DFT results

[DFT-r2SCAN] orthorhombic InAlOCl (Pmmn): cell volume per atom = 21 A^3/atom
[PBE0] monoclinic thorium hafnium oxide ThHf₂O₆ (C2/m): optical dielectric constant = 3.78, minimum optical phonon frequency at q = 0 = 96 cm⁻¹, highest Γ-point phonon frequency including LO–TO splitting = 735 cm⁻¹
[DFT-r2SCAN] Sc3Hf3Os4Ir2 (Pmm2): lowest principal value of ρ_e-ph at room temperature from the r2SCAN functional = 2.64 uOhm cm
[DFT-HSE06] monoclinic sodium gold oxide NaAuO₂ (C2/m): calculated min. direct gap = 3.39 eV
[DFT-r2SCAN] tetragonal Sc₅SiSe₄ (I4/m): magnetic moment per atom = 0.0 μB per atom
[DFT-r2SCAN] rhombohedral Y₂Cu₃Zn₈Al₆ intermetallic (R3̄m), (101̄1) surface: work function φ = 4.2 eV
[r²SCAN+rVV10] Li2BeSnTe4 (I-4), (112) surface: surface energy σ = 0.5 J m-2
[DFT-r2SCAN] hexagonal dysprosium tantalum nitride DyTaN₂ (P6₃/mmc): ΔE_f = -1.7 eV atom⁻¹
[HSE06+D3] MoAs2Te2 (P3m1), temperature: 300 (remark: without scattering by electrons): lattice thermal conductivity (LTC) along the highest-LTC direction, HSE06-BTE, 300 K = 15.81 W/m-K, κ_L,avg (300 K, isotopically pure, BTE, HSE06) = 11.66 W/m-K, κ_lat (a axis, 300 K, HSE06 BTE) = 15.81 W/m-K, phononic thermal conductivity κ_ph parallel to the crystallographic b axis at room temperature from the BTE at the HSE06 level = 15.81 W/m-K, lattice thermal cond. κ_latt ∥ c (T = 300 K, HSE06, Boltzmann eq.) = 2.02 W/m-K
[DFT-HSE06] tetragonal Gd₂O₂Te (I4/mmm): calculated min. direct gap = 2.33 eV
[DFT-r2SCAN] V6GeSi (Pm-3) (remark: the magnetic order is undecided): largest atomic magnetic moment = 0.16 μB, J_s = 0.15 T, absolute value of the spin polarization at E_F = 43 %, lowest energy among non-FM spin configurations, referenced to FM = 3.6 meV per magnetic atom
[DFT-r2SCAN] CaAl3 (P63/mmc), (11-24) surface: surface energy σ = 0.9 J m-2
[Boltzmann transport at a constant relaxation time (r²SCAN's bands fitted to HSE06's, with spin-orbit coupling)] rhombohedral silver copper tantalum telluride Ag₃Cu₃Ta₂Te₈ (R3m), temperature: 600, bands: hse06, doping: 19: CRTA Seebeck coefficient α at n_h = 10¹⁹ cm⁻³ and T = 600 K = 393 μV K⁻¹, hole inertial (conductivity) effective mass at 600 K for p = 10¹⁹ cm⁻³ = 0.67 m_0, N_v*K* (p-type, 10¹⁹ cm⁻³, 600 K) = 2.0, peak thermoelectric power factor (PF) for holes at 600 K with a constant relaxation time of 10 fs = 25.8 μW/(cm K²), p-type PF_max (best axis, 600 K, τ = 10 fs) = 27.6 μW/(cm K²), peak σS² along the most favourable axis relative to σS² along the least favourable axis at equal p-type doping (600 K) = 1.2
[AMSET without the carriers' screening of phonons (r²SCAN's bands fitted to HSE06's, with spin-orbit coupling)] tetragonal BaGe₂As₂ (P4₂mc), temperature: 300, bands: hse06, carriers: electrons, doping: 19: μ_n at room temperature from AMSET = 128 cm² V⁻¹ s⁻¹, μ_e (AMSET, 300 K, second-best axis) = 154 cm² V⁻¹ s⁻¹, fraction of electron scattering due to polar phonons in the pure crystal at room temperature = 99 %, Fröhlich scattering rate for electrons in the pristine material at room temperature = 43.4 per ps, μ_n from AMSET at room temperature and 10¹⁹ electrons/cm³ = 102 cm² V⁻¹ s⁻¹, n-type electrical conductivity from AMSET at a carrier density of 10¹⁹ cm⁻³ and T = 300 K = 164 S/cm
[DFT-r2SCAN] monoclinic GeO₂(001) slab (C2/m): surface energy σ = 1.1 J m-2
[DFT-r2SCAN] monoclinic rubidium oxide Rb₄O (P2/c): line resistivity at 8 nm linewidth and 300 K (square cross-section, r2SCAN with any spin-orbit coupling correction) = 45.6 uOhm cm, Drude relaxation time at room temperature (r2SCAN, with any spin-orbit correction) = 51.6 fs, phonon-limited resistivity at 77 K from the Ziman formula (r2SCAN, including any spin-orbit correction) = 3.88 uOhm cm, plasma frequency ω_p (r²SCAN, with any spin-orbit correction) = 2.24 eV, relative increase in electron-phonon resistivity with temperature at room temperature in r²SCAN (spin-orbit correction included, if any) = 0.350 % per K, resistivity anisotropy ρ_max/ρ_min = 1.94